{"formula": "Ru2Al3", "sg": "I4/mmm", "case": "dissolved Na, rich limits set by the pure elements or spontaneous vacancies, ignoring other compounds", "xc": "PBEsol on r2SCAN geometries", "remark": "the same calculation in r2SCAN missed its lab check; this route is in doubt", "equilibrium activation energy of diffusion by Ru vacancies, from its most stable site (Ru-rich) [eV]": 5.92, "equilibrium activation energy of diffusion by Al vacancies, from its most stable site (Ru-rich) [eV]": 2.99, "equilibrium activation energy of diffusion by Ru vacancies, from its most stable site (Al-rich) [eV]": 3.37, "equilibrium activation energy of diffusion by Al vacancies, from its most stable site (Al-rich) [eV]": 6.03}